First-principles data

## reaction of adsorbed NH with adsorbed O to give adsorbed OH and adsorbed N on the (111) surface of NiSi terminated by both Ni and Si
harmonic transition-state theory on rev-vdW-DF2 results
remark: this method missed its lab check on barriers; a much lower path may exist
log10 k_fwd (s⁻¹ per site, unit coverages) at 200 °C: 0.8
log10 k_fwd (s⁻¹ per site, unit coverages) at 300 °C: 3.0
log10 k_fwd (s⁻¹ per site, unit coverages) at 400 °C: 4.5
300 °C reverse rate constant per site at unit coverages, log10(k/s⁻¹): 7.8

## polar orthorhombic (Pca21) HfO2 with 12.5% Ce on the cation sites, the dopants filling adjacent cation planes in turn, normal to the b axis, homogeneous switching via polar/spacer layer exchange, stress-free Hf28Ce4O64 cell
r2SCAN meta-GGA results
remark: the same calculation in r2SCAN+rVV10 missed its lab check; another path to the same state is lower; real films switch at far lower fields
Ec (intrinsic, max. path slope, forward): 12.5 MV/cm
backward intrinsic coercive field (maximum-slope estimate from the switching path): 12.6 MV/cm

## a-InGaZnO (In:Ga:Zn = 3:1:2), O atom (bonded to 3 In and 1 Ga; 3.76 Å from the defect) at an O vacancy (charge +2; the missing O was bonded to 2 In, 1 Ga and 1 Zn; nearest metals In at 2.1 Å, In at 2.3 Å, Ga at 2.4 Å, Zn at 2.9 Å and Ga at 3.3 Å)
HSE06 on r²SCAN geometries results
remark: such values missed their lab check; a learned potential made the glass; includes a lasting rearrangement of the glass
¹⁷O quadrupole coupling constant (C_Q): 3.20 MHz

## osbornite (titanium nitride), complex formed by oxygen on the nitrogen site and a nitrogen vacancy defect, lowest-energy structure on the migration pathway
GGA-PBEsol results
remark: a rival form or path lies close; not checked against measurements
lowest principal value of the force dipole tensor (positive when it dilates the crystal): 0.3 eV
second-largest principal component of the elastic dipole tensor (positive if the defect expands the lattice): 0.5 eV
largest principal value of the elastic dipole tensor (positive for lattice expansion): 0.7 eV

## aqueous reaction in which HO2⁻ oxidizes the silicon–silicon bond of SiHF-Si on an edge of the hydrogen-capped ten-silicon cage representing the silicon (100) face, reactants plus 3 explicit H2O, etchant conc. 1 M, multistep oxidative route
ωB97M-V/SMD//B3LYP-D4 results
remark: this method missed its lab check; no saddle was found, so a constrained structure stands in for it
ΔG_TS1 relative to the sum of the isolated reactants (Si–O bond making, T = 25 °C): 22.3 kJ/mol

## a-InGaZnO (In:Ga:Zn = 1:2:1), O atom (bonded to 1 In, 1 Ga and 1 Zn; 3.28 Å from the defect) at an O vacancy holding one H (charge -1; as H on metal; the missing O was bonded to 1 In, 2 Ga and 1 Zn; nearest metals Ga at 1.8 Å, In at 2.0 Å, In at 2.2 Å, Zn at 2.5 Å and In at 3.2 Å)
r2SCAN meta-GGA results
remark: such values missed their lab check; a learned potential made the glass; the structure isn't a minimum in HSE06; metals trap two of the electrons, and in HSE06 such forms are almost never as stable as charge +1
¹⁷O quadrupole coupling constant (C_Q): 4.95 MHz
asymmetry parameter η of the electric field gradient tensor: 0.47

## Si dangling bond (backed by two Ge and one Si) with added S near the interface of HfO2/SiO2 on Si0.75Ge0.25(001) strained to Si, lower Si0.75Ge0.25 (001) face against SiO2, interface 4, 0.6 Å into Si0.75Ge0.25
HISS results
remark: one site in one model; the site was built around H, so may be tight; a lower structure may be missing; the passivant also bonds to other atoms; not checked against measurements
passivation reaction energy (negative if exothermic) exchanging atoms with orthorhombic S8 (Fermi level at mid-gap of Si0.75Ge0.25): -0.96 eV
passivation reaction energy (negative if exothermic) from H2S, releasing H2 (Fermi level at mid-gap of Si0.75Ge0.25): -0.46 eV

## two-atom system of uncharged Tc and Os in free space, in the lowest electronic state located
scalar-relativistic r²SCAN results
energy of the second-lowest electron configuration found relative to the lowest at r = 0.35 Å: 0.68 eV
energy of the second-lowest electron configuration found relative to the lowest at r = 0.4 Å: 0.10 eV
energy of the second-lowest electron configuration found relative to the lowest at r = 0.45 Å: 0.15 eV
energy of the second-lowest electron configuration found relative to the lowest at r = 0.5 Å: 0.89 eV
energy of the second-lowest electron configuration found relative to the lowest at r = 0.6 Å: 0.28 eV
energy of the second-lowest electron configuration found relative to the lowest at r = 0.7 Å: 0.28 eV

## dissociative electron capture by gaseous FeH(CO) to give Fe(CO)⁻ and atomic hydrogen
CCSD(T)//ωB97X-D3(BJ) results
remark: not checked against measurements
Eth (thermochemical, 0 K): 2.03 eV

## interstitial O in a-InGaZnO4 cooled at a rate of 270 K ps⁻¹, at a site where it rests at charge 0 as a peroxide ion, with O bonded to Ga at 2.10 Å, In at 2.19 Å, Ga at 2.28 Å, and O bonded to In at 2.22 Å, In at 2.24 Å, Fermi level at the conduction band minimum, against ½O2
r2SCAN meta-GGA results
remark: a learned potential made the glass; not checked against measurements, and a related check on crystals missed; a single hole may be bound too weakly; one site in one model; includes a lasting rearrangement of the glass
ΔEf (charge -1): -0.29 eV

## amorphous WO3 with 4.1 OH per nm² (a model of tungsten's native oxide), reaction O-H* + MoCp2H2 → O-MoH(C5H5)2* + H2 (MoCp2H2 = bis(cyclopentadienyl)dihydridomolybdenum), 1.46 nm² cell
rev-vdW-DF2//r²SCAN+rVV10 results
remark: not checked against measurements; one patch of a glass that a learned potential made
reaction energy from the separated reactants to the separated products: -0.97 eV

## α-quartz SiO2 in P3221, Hf on Si's site next to interstitial H, charge +1, atom: Si with 4 O at 1.58 to 1.71 Å, 2.3 Å from the defect
r2SCAN meta-GGA results
ground-state partial charge on silicon from Bader analysis: 3.22 e
change in Si Bader charge relative to the perfect crystal: -0.01 e

## cuprostibite (dicopper antimonide)
GGA-PBEsol results
remark: not checked against measurements
(ρ₀λ)_a, constant mean free path: 10.5 ×10⁻¹⁶ Ω m²
ρ₀λ product along c (constant mean free path approximation): 12.6 ×10⁻¹⁶ Ω m²
directionally averaged resistivity–mean free path product, constant-λ approximation: 11.1 ×10⁻¹⁶ Ω m²

## wurtzite-type AlN with boron substituted on 16.7% of the cation sites, (0001) film, εxx = εyy = -3%, single SQS cell (Al40B8N48), lowest unconstrained switching pathway found, 48 f.u. switched
GGA-PBEsol results
remark: not checked against measurements
polarization reversal barrier: 85.5 meV per formula unit

## tungsten in Im-3m, No. 229, gold at a substitutional site
LAK + defect scattering theory results
Δρ0/c in the dilute limit: 15.8 μΩ cm per at.%

## tetragonal (P42/nmc) ZrO2 with Sr on 6.25% of the cation sites and compensating vacancies on 3.12% of the O sites, clamped to the polar phase's (111) plane at -2% biaxial strain, in its own lowest orientation, one quasi-random Zr30Sr2O62 cell
r²SCAN+rVV10 results
remark: the tetragonal cell is distorted, and is tetragonal only on average
mean atomic charge of Sr from Bader analysis: 1.59 e
mean atomic charge of Zr from Bader analysis: 2.69 e
mean atomic charge of O from Bader analysis: -1.35 e